According to BEEF-vdW, AcHO2 [P21/m] (remark: without LO-TO splitting) has a top zone-centre optical mode of 3776 cm⁻¹.
At the PBEsol level, Al2In3As3Sb2 [Imm2] (remark: without LO-TO splitting) shows a top zone-centre optical mode of 332 cm⁻¹.
At the PET-OMat-S (machine-learned potential) level, Cd5SeTe4 [Imm2] (remark: without LO-TO splitting) shows a top zone-centre optical mode of 167 cm⁻¹.
At the MACE-MPA-0 (machine-learned potential) level, Y2SiSe [I41/amd] (remark: without LO-TO splitting) shows a top zone-centre optical mode of 291 cm⁻¹.
According to PET-OMat-S (machine-learned potential), VAl12 [Im-3] (remark: without LO-TO splitting) has a top zone-centre optical mode of 333 cm⁻¹.
At the PBEsol level, NiB4 [R-3m] (remark: without LO-TO splitting) shows a top zone-centre optical mode of 957 cm⁻¹.
At the PET-OMat-S (machine-learned potential) level, Cu2PtMn [I4/mmm] (remark: without LO-TO splitting) shows a top zone-centre optical mode of 227 cm⁻¹.
According to PBEsol, Zr3Ni4Si2 [P-62m] (remark: without LO-TO splitting) has a top zone-centre optical mode of 391 cm⁻¹.
According to MACE-MPA-0 (machine-learned potential), CuAuZr [I4mm] (remark: without LO-TO splitting) has a top zone-centre optical mode of 185 cm⁻¹.
According to PET-OMAD-S (machine-learned potential), Zn3Cu2 [Fdd2] (remark: without LO-TO splitting) has a top zone-centre optical mode of 239 cm⁻¹.
At the PBEsol level, CoHf2N2 [I4/mmm] (remark: without LO-TO splitting) shows a top zone-centre optical mode of 664 cm⁻¹.
At the PBEsol level, Sc6WSb2 [P-62m] (remark: without LO-TO splitting) shows a top zone-centre optical mode of 283 cm⁻¹.
According to PBEsol, Cr5Co [Cmmm] (remark: doubtful; without LO-TO splitting) has a top zone-centre optical mode of 320 cm⁻¹.
According to PET-OMat-S (machine-learned potential), PdZnIn4 [P4/mmm] (remark: without LO-TO splitting) has a top zone-centre optical mode of 153 cm⁻¹.
At the PET-MAD-S 1.6 (machine-learned potential) level, Al2In3P5 [C2/m] (remark: without LO-TO splitting) shows a top zone-centre optical mode of 299 cm⁻¹.
According to SevenNet-l3i5 (machine-learned potential), CoZr3Si2 [Pnma] (remark: without LO-TO splitting) has a top zone-centre optical mode of 362 cm⁻¹.
According to PET-OMat-S (machine-learned potential), Ga2Co [Cmcm] (remark: without LO-TO splitting) has a top zone-centre optical mode of 266 cm⁻¹.
According to PBEsol, AlCuIrTi [F-43m] (remark: without LO-TO splitting) has a top zone-centre optical mode of 305 cm⁻¹.
At the PBEsol level, Y5SiSe4 [I4/m] (remark: without LO-TO splitting) shows a top zone-centre optical mode of 325 cm⁻¹.
According to r²SCAN, AlGa3InP5 [Imm2] (remark: without LO-TO splitting) has a top zone-centre optical mode of 453 cm⁻¹.
At the PBEsol level, ZnZr4Sb [P4/mcc] (remark: without LO-TO splitting) shows a top zone-centre optical mode of 258 cm⁻¹.
According to PBEsol, Co2TiSc [P4/mmm] (remark: without LO-TO splitting) has a top zone-centre optical mode of 316 cm⁻¹.
According to PBEsol, SnAuPt4 [P21/m] (remark: without LO-TO splitting) has a top zone-centre optical mode of 176 cm⁻¹.
At the PBEsol level, Zn5Hf4Ca [P4/mmm] (remark: without LO-TO splitting) shows a top zone-centre optical mode of 207 cm⁻¹.
At the rVV10 level, Mn2PbBr6 [C2/m] (remark: without LO-TO splitting) shows a top zone-centre optical mode of 185 cm⁻¹.
At the r²SCAN level, Ga2In3Te3Se2 [I4/mmm] (remark: without LO-TO splitting) shows a top zone-centre optical mode of 141 cm⁻¹.
According to PET-OMat-S (machine-learned potential), CuNiSr2P2 [P-6m2] (remark: without LO-TO splitting) has a top zone-centre optical mode of 286 cm⁻¹.
At the PBEsol level, NbTi2CN2 [I4/mmm] (remark: without LO-TO splitting) shows a top zone-centre optical mode of 658 cm⁻¹.
At the MACE-MPA-0 (machine-learned potential) level, Al5Cu2CoRh2 [Amm2] (remark: without LO-TO splitting) shows a top zone-centre optical mode of 337 cm⁻¹.
According to PET-MAD-S 1.6 (machine-learned potential), Li2PbF6 [P-31m] (remark: without LO-TO splitting) has a top zone-centre optical mode of 520 cm⁻¹.
According to PET-OMAD-S (machine-learned potential), GaAuSe2 [I-42m] (remark: without LO-TO splitting) has a top zone-centre optical mode of 250 cm⁻¹.
At the PBEsol level, Ca5SrO6 [C2/m] (remark: without LO-TO splitting) shows a top zone-centre optical mode of 468 cm⁻¹.